Computed values

| Formula | Case | Method | Remark | Molecular adsorption energy (negative if bound) [eV] |
|---|---|---|---|---|
| amorphous Si3N4 with 4.3 NH2 and 4.3 NH per nm², carrying the product of N-H* + Ru(EtCp)2 → N-Ru(EtCp)* + EtCpH | H2 adsorbed, 1.16 nm² of surface per supercell | optB88-vdW//r²SCAN+rVV10 | not checked against measurements; one patch of a glass that a learned potential made; the precursor's own reaction is doubtful; the slab has a lower form | -0.12 |
| clean TiN(100) | WCl5 adsorbed on a full inhibitor layer of acetylacetone (enol) (bound by Hacac → C5H7O2* + ½ H2; 3.4 per nm²), less one molecule per cell,, 1.78 nm² of surface per supercell | rev-vdW-DF2//r²SCAN+rVV10 | not checked against measurements | -2.29 |